ScCoP (Pnma) by r2SCAN => volume 14 Å³ per atom
tetragonal LiMnN₂ (I4̄2d, #122) by r2SCAN+DMFT at 600 K with a fixed double counting => relative change in ρ at one-tenth of the assumed scattering rate 45 %, electronic thermal conductivity κe in the paramagnetic state at 600 K from DMFT 9.3 W m-1 K-1
tetragonal AgCu₂PSe₄ (I4̄2m, #121) by HSE06 => calculated min. direct gap 1.40 eV, density 5.47 g/cc, decomposition energy (negative if stable) -3 meV per atom
trigonal Nb₃SBr₆Cl (P3m1, #156) by r2SCAN+rVV10 => ΔEf -1.3 eV/atom